Computed values

(100)-oriented NiHf2Si2 surface (space group #127), d_slab = 9.2 Å
functional: hybrid DFT (HSE06)
workfunction: 3.59 eV

Ru2MoHf3 (space group #123)
functional: HISS
calculated VBM–CBM gap: 0.00 eV

LaH2I (space group #166), 2D slab, 2 layers thick
functional: HSE06+D3
energy of cleavage: 0.17 J/m²

CrW2TeO12 (space group #1), V(O)[0] center (site 10 of 12), 32 atoms/cell
functional: evGW0@PBEsol
calculated largest Eg near the Fermi energy: 3.612 eV
calculated electronic gap between occupied and empty levels: 3.612 eV

LaZn2In (space group Pmma), (001) surface, 23.0 Å film
functional: r2SCAN+SOC
workfunction: 3.49 eV

(100)-oriented Pd8Ta surface (space group #139), d_slab = 4.1 Å
functional: DFT-PBEsol
DOS near EF (about ±0.2 eV): 1.316 states/eV per atom

SnCaP2O8 (space group #12), Pb(Sn) center, 1 in every 4 substituted
functional: DFT (r2SCAN)
calculated largest Eg near the Fermi energy: 2.705 eV
calculated electronic gap between occupied and empty levels: 2.705 eV

Al5AuPtSr (space group #44)
functional: DFT-PBEsol
lowest zone-center optical phonon frequency (negative if imaginary): 78.01 cm^-1

Ca2CdSb2 (space group Pnma), (110) surface, 7.7 Å film
functional: HSE03
calculated min. direct gap: 0.839 eV

V3WRu2, (010) film, about 13 Å thick ({110} on the underlying cubic axes)
functional: HSEsol
calculated VBM–CBM gap: 0.00 eV

SnMgO2 (space group #40), N(O) center (next to 1 Mg and 3 Sn), 1 in every 16 substituted
functional: optPBE-vdW
total magnetic moment per cell: 1 μ_B
maximum site-projected spin moment: 0.208 μ_B

(10-10)-oriented Sn2Al3CoLa3 surface (space group #189), d_slab = 12.8 Å
functional: HSE12s
remark: doubtful: it includes the strain energy of another functional's geometry
surface energy σ: 0.94 J/m²